Simulation summary

At the DFT (r2SCAN) level, Ga on As's site in zinc-blende GaAs (F-43m) (charge -2) (remark: such values missed their lab check, which had only other elements; one k-point can split like atoms by about 0.3 eV) shows an initial-state Ga 2p core-level binding energy shift relative to the pristine crystal for an atom 0.0 Å from the defect center of -2.60 eV and a Ga 2p binding-energy shift from the defect-free crystal in the initial-state approximation (average of 4 atoms 2.4 Å from the defect center) of -1.22 eV.
At the PBE0-D3(BJ) on r2SCAN+rVV10 geometries level, the reaction Si-CH3 + NH3 → Si-NH2 + CH4 of one molecule with one Si-CH3 bond in hydrogenated amorphous silicon carbonitride (SiCN:H) with 39% H (modelled as Si36N22C28H54) (at one 1.87 Å bond picked as typical, with the attacked Si bonded to 2 N and 2 C, and the leaving C to 3 H and 1 Si at angles of 110°, 111° and 113° to the bond) (remark: barely checked against measurements; the glass is a bond-switching model; probably about 0.2 eV too low, to judge by coupled cluster on molecules) shows a TS energy (relative to the isolated molecule and bare glass) of 2.08 eV and a barrier height from the molecule's lowest-energy configuration adjacent to the bond of 1.83 eV.
At the hybrid DFT (HSE06) level, interstitial oxygen in amorphous indium gallium zinc oxide (In:Ga:Zn = 1:3:2) (at a site where it rests at charge 0 as a peroxide ion, with O bonded to Ga at 1.96 Å, Zn at 2.13 Å, and O bonded to Ga at 1.94 Å, Ga at 2.19 Å, Fermi level at the conduction band minimum, against ½O2) (remark: a learned potential made the glass; not checked against measurements, and a related check on crystals missed; a single hole may be bound too weakly; one site in one model) shows an energy of formation for charge state -1 of 0.09 eV.
At the CCSD(T)//ωB97X-D3(BJ) level, the reaction Si2H6(g) + e⁻ → SiH3⁺(g) + SiH3(g) + 2e⁻ (remark: not checked against measurements) shows a reaction threshold energy from thermochemistry at 0 K of 11.32 eV.
According to hybrid DFT (HSE06), a substitutional fluorine impurity at the oxygen site (FO) in cubic SrTiO3 (Pm-3m, no. 221) (atoms exchanged with reservoirs of the pure elements) (remark: not checked against measurements) has a defect formation energy E^f for a mid-gap Fermi level of -2.17 eV, a lowest-formation-energy charge state at midgap of 1 e and a defect formation energy ΔH_D,q (q = +1, E_F = E_V) of -3.83 eV.
At the HSE06-D3//r2SCAN+rVV10 level, H2O/α-cristobalite SiO2(101) with 4.9 F nm⁻² (intact molecule, surface coverage 0.61 nm^-2) (remark: not checked against measurements) shows an E_slab+ads − E_slab − E_ads,free of -0.27 eV.
According to r2SCAN + Boltzmann transport with a constant relaxation time, La7Ni3 (P63mc, no. 186) (at the r2SCAN equilibrium geometry) (remark: this method missed its lab check on Hall coefficients for a constant mean free path) has an initial slope dρ_H/dB of the ordinary Hall resistivity for B ∥ a at 295 K (negative if electron-like) of 3.56 ×10⁻¹⁰ m³/C, a weak-field ordinary Hall constant at 295 K for a c-axis field (positive if hole-like) of -9.95 ×10⁻¹⁰ m³/C and an ordinary ⟨R_H⟩ (295 K, B → 0, orientation average) of -0.941 ×10⁻¹⁰ m³/C.
At the r2SCAN-D4//ωB97X-D3(BJ) level, the gas-phase ion-pair formation e⁻ + PdO → Pd⁺ + O⁻ + e⁻ (remark: not checked against measurements; includes a large, rough spin-orbit shift) shows a reaction threshold energy from thermochemistry at 0 K of 9.80 eV.
According to LAK on r2SCAN geometries, an O atom (bonded to 2 In and 1 Ga at 1.87 to 2.20 Å) in am-InGaZnO4 (non-defective cell, melt-quench realization 8) (remark: such values missed their lab check; a learned potential made the glass) has a ¹⁷O quadrupolar coupling constant C_Q of 3.76 MHz.
According to PBEsol + Boltzmann transport with a constant relaxation time, SrAuSi3 (I4mm) (r2SCAN structure) (remark: the same calculation in r2SCAN missed its lab check on Hall coefficients for a constant mean free path; so anisotropic that a polycrystal's value can lie far from the mean) has an initial slope dρ_H/dB of the ordinary Hall resistivity for B ∥ a at 295 K (negative if electron-like) of 5.66 ×10⁻¹⁰ m³/C, a weak-field ordinary Hall constant at 295 K for a c-axis field (positive if hole-like) of 5.88 ×10⁻¹⁰ m³/C and an ordinary ⟨R_H⟩ (295 K, B → 0, orientation average) of 5.74 ×10⁻¹⁰ m³/C.
At the optB88-vdW//rev-vdW-DF2 level, loss of one I atom from adsorbed Al(CH3)3I to the surface, forming Al(CH3)3* and I*, on Al-terminated Al3Ti(110) (remark: this method puts whole depositions too far uphill) shows a reaction energy for separately adsorbed reactants and products of -0.23 eV.
At the transition-state theory on optB88-vdW//r2SCAN+rVV10 level, the reaction O-H* + HfCp(OMe)3 → O-Hf(C5H5)(OMe)2* + MeOH (HfCp(OMe)3 = (cyclopentadienyl)trimethoxohafnium) on amorphous HfO2 with 6.7 OH per nm² (1.19 nm² cell, gas at 10 Pa) (remark: r2SCAN+rVV10 missed its lab check on sticking probabilities; includes a surface proton's move; one patch of a glass that a learned potential made) shows a log10 of the net turnover frequency in s⁻¹ at 150 °C, neglecting competing reactions of 3.6, a log10 of the net turnover frequency in s⁻¹ at 250 °C, neglecting competing reactions of 4.1, a log10 of the net turnover frequency in s⁻¹ at 350 °C, neglecting competing reactions of 4.1 and a log10 of the net turnover frequency in s⁻¹ at 450 °C, neglecting competing reactions of 4.0.
According to B2GP-PLYP-D3(BJ)//ωB97X-D3(BJ), gaseous RuI (name: ruthenium monoiodide) (remark: not checked against measurements; probably a little low, as the bonds to iodine come out too short) has an E(neutral) − E(anion) with both at the neutral equilibrium geometry of 1.41 eV.
According to r2SCAN+rVV10, one Ti atom on unsupported 1H-MoS2 monolayer with three S columns removed around a single ring (at the saddle point for penetration through the sheet) has a deformation energy, E_def, of the 2D sheet of 1.44 eV.
According to ωB97M-V//r2SCAN+rVV10, the reaction hexyne → C6H10* (in which the surface's Si-N bond parts; hexyne = 3-hexyne) on a-Si3N4 with 4.3 NH2/nm² and 4.3 NH/nm² (supercell area of 1.16 nm²) (remark: r2SCAN+rVV10 missed its lab check on barriers; its edge-sharing tetrahedra may be unusually reactive; one patch of a glass that a learned potential made; the reference surface relaxed to a lower form; the slab has a lower form; the surface rearranged as it relaxed) has an E_TS relative to the separated reactants of 1.37 eV.
At the r2SCAN+rVV10 level, Mn (single atom) / free-standing pristine 1L 1H-WS2 (remark: not checked against measurements; assumes that the spin changes freely) shows an energy barrier for passing through the monolayer from the landing site of 2.71 eV.
According to DFT (r2SCAN), the metal with the most spin at an O vacancy holding one H (charge 0; with one electron trapped on metals) in amorphous In-Ga-Zn-O (In:Ga:Zn = 1:2:1) (remark: not checked against measurements; a learned potential made the glass; this method's Ga and In couplings were 30 to 70% too small in two measured radicals; the isotropic part lacks core polarization; such forms are almost never the stable ones; some sites may ionize in a larger cell) has an isotropic ¹¹⁵In hyperfine coupling (mean over 8 sites where that is In) of 4769 MHz, a ¹¹⁵In isotropic hyperfine constant A_iso (lowest of the 8 sites at which that atom is In) of 2163 MHz, a highest ¹¹⁵In Fermi contact hyperfine coupling over 8 sites where the metal in question is In of 8107 MHz, a scatter (1σ) of the isotropic ¹¹⁵In hyperfine coupling (over 8 sites where that is In) of 2490 MHz, an isotropic ⁶⁹Ga hyperfine coupling (mean over 5 sites where that is Ga) of 1527 MHz and an isotropic ⁶⁹Ga hyperfine coupling (lowest of 5 sites where that is Ga) of 1057 MHz.
According to r2SCAN with spin–orbit coupling + Boltzmann transport with a constant mean free path, Zr5Al3C (P63/mcm) (r2SCAN structure) (remark: not checked against measurements) has a transverse Lorentz-force magnetoresistance Δρ/ρ (mean over three axes, B × MFP = 100 T nm) of 3.0 %, a transverse Lorentz-force magnetoresistance Δρ/ρ (mean over three axes, B × MFP = 1000 T nm) of 67 %, a longitudinal orbital MR (three-axis average, field × mean free path = 100 T nm) of 1.8 % and a longitudinal orbital MR (three-axis average, field × mean free path = 1000 T nm) of 33 %.
According to r2SCAN-D4//ωB97X-D3(BJ), the gas-phase dissociation Ir(hfac)(cod) → Ir(hfac) + cod (cod: 1,5-cyclooctadiene, hfac: hexafluoroacetylacetonato) (remark: not checked against measurements) has a bond dissociation energy at 0 K of 5.29 eV.
At the PBEsol on rescaled r2SCAN geometries level, a substrate-free layer, 0.27 nm thick, parallel to the (110) plane of Rh (Fm-3m, no. 225) (2-layer slab at 300 K, current in the [001] direction) (remark: not checked against measurements) shows a Sharvin conductance per unit width with E_F shifted by -0.2 eV of 4.73 G₀/nm, a Sharvin conductance per unit width with E_F shifted by -0.1 eV of 4.57 G₀/nm, a Sharvin conductance per unit width with E_F shifted by +0.1 eV of 5.58 G₀/nm and a Sharvin conductance per unit width with E_F shifted by +0.2 eV of 6.25 G₀/nm.
According to B3LYP-D4/C-PCM, the first intermediate in the aqueous cleavage of the Si-Si bond of Si(OSiH3)(SiH3)(OH)-SiH3 (a cluster model of silicon with oxygen) by OH⁻ (3 further explicit waters, etchant at 1 mol/L, associative path; at this point: adduct) has a Si–Si(leaving group) distance of 2.359 Å.
At the ωB97X-D3(BJ) level, the TS of the ligand exchange MoO2F2(g) + AlH3(g) → MoH(O)2F(g) + AlH2F(g) (reaction step 2 of 2 on the singlet potential energy surface) shows a magnitude of ν_imag of 211 cm-1 and a q_Hirshfeld (first reactant fragment) of -0.15 e.
According to scalar-relativistic CCSD(T), a neutral Ag atom interacting with a neutral Ba atom in vacuum (head-on impact, CM-frame energies, lowest electronic state obtained) (remark: not checked against measurements; less sure, as one determinant describes the pair poorly) has a closest-approach distance at 10 eV of 1.797 Å and a closest-approach distance at 30 eV of 1.525 Å.
According to ωB97M-V/SMD//B3LYP-D4, the second intermediate in the aqueous cleavage of the Si-O bond of SiH(OH)2-OSiH3 (a cluster model of hydrogen silsesquioxane) by water (helped by H3PO4) (3 further explicit waters, etchant at 1 mol/L, associative path; at this point: adduct) has a Wiberg bond order (WBO) of the silicon–oxygen bond to the leaving group of 0.47, a partial charge on the central Si from IAO population analysis of 1.61 e and a net atomic charge of the leaving O from IAO population analysis of -0.99 e.
At the LC-ωPBE-D3(BJ)/SMD//B3LYP-D4 with no outer waters level, the aqueous conversion of [TiF3(OH)2]⁻ (trigonal bipyramidal, singlet) to [TiF3(OH)2(H2O)]⁻ (octahedral, singlet) (balancing H2O in the liquid state) (remark: not checked against measurements) shows a standard Gibbs free energy change at 25 °C of 13.4 kJ/mol.
At the PBEsol (partly with r2SCAN force constants) + T-matrix and Boltzmann transport level, interstitial H in wurtzite ZnO (P63mc) (charge +1, no free-carrier scattering, averaged over directions) (remark: the same calculation in r2SCAN missed its lab check on dopants that give free carriers; the defect's scattering is probably a little low; rough, as an atom is too loosely held to be harmonic) shows a lattice thermal conductivity κ_L (300 K, 1e17 defects/cm³) of 46.3 W/m-K, a lattice thermal conductivity at room temperature for a defect concentration of 1 × 10¹⁸ cm⁻³ of 45.6 W/m-K, a κ_lat(300 K) at a defect concentration of 1×10¹⁹ cm⁻³ of 41.0 W/m-K, a lattice thermal conductivity at room temperature for a defect concentration of 1 × 10²⁰ cm⁻³ of 27.6 W/m-K and a lattice part of the thermal conductivity at room temperature with 1 × 10²¹ defects per cm³ of 11.7 W/m-K.
According to r2SCAN+rVV10, scandium- and antimony-doped TiO2 anatase (2 Sc and 2 Sb in place of titanium in 8 formula units) (stress-free P2221 structure, lowest-energy arrangement identified) (remark: not checked against measurements) has a proportion of the valence band edge derived from oxygen states of 0.97, a normalized projection of the CBM onto Ti atoms of 0.78, a normalized projection of the CBM onto O atoms of 0.14 and a normalized projection of the CBM onto Sb atoms of 0.07.
According to RPBE//rev-vdW-DF2, the reaction Cu(acac)2* → Cu(CH3C(O)CHC(CH2)O)(acac)* + H* on Al-terminated θ-CuAl2(001) precovered with 2.7 CH3CH(CH2)CH3 per nm² (1.83 nm² cell, acac: acetylacetonate) (remark: the surface itself rearranges; the search may have missed a lower arrangement of the layer; the clean surface was searched harder than the layer) has a transition-state destabilisation relative to the clean surface, both energies referenced to the gas (positive = less stable) of 2.56 eV.
According to DFT (r2SCAN), the Σ5 (310)[001] symmetric tilt GB in CsCl-type NiAl with Ru on Al sites (solute concentration per unit boundary area: 3.86 nm⁻²) (remark: the solute changed the boundary's structure) has a nearest-neighbour Ru–Al spacing (minimum) of 2.36 Å, a nearest-neighbour Ru–Ni spacing (minimum) of 2.54 Å, a nearest-neighbor Ru-Ru distance (shortest) of 2.86 Å, a Bader charge on the ruthenium solute of -0.92 e and an increase in normal expansion over the pure, solute-free grain boundary of -0.04 Å.
At the r2SCAN+rVV10 level, MeCpH adsorbed on bare Cu(111) (coverage 1.14 per nm², intact) (remark: this method missed its lab check) shows an E_slab+ads − E_slab − E_ads,free of -0.97 eV.
According to ωB97X-D3(BJ), gaseous SiCl2(NMe2)2 (name: dichlorobis(dimethylamino)silane) has a distance between the central Si atom and a coordinating Cl atom of 2.058 Å, a distance between the central Si atom and a coordinating N atom of 1.693 Å, a Cl-Si-Cl bond angle of 105 degrees, a smallest chlorine–silicon–nitrogen angle of 108 degrees, a widest angle at silicon between Si–Cl and Si–N bonds of 113 degrees and a N-Si-N bond angle of 110 degrees.
According to hybrid DFT (HSE06), baddeleyite-type (P21/c) HfO2 with Y substituting 6.25% of the cations, dopant-compensating vacancies on 1.56% of the O sites and additional uncompensated vacancies on 1.56% of the O sites (zero stress, one Hf30Y2O62 special quasirandom structure (SQS)) (remark: not checked against measurements) has a calculated bandgap energy (counting any defect levels) of 2.5 eV.